Simulation summary

## ZrMoSe$_2$Te$_2$ in P3m1
rev-vdW-DF2 results
density of states within about 0.4 eV of the Fermi level: 0.453 states/eV per atom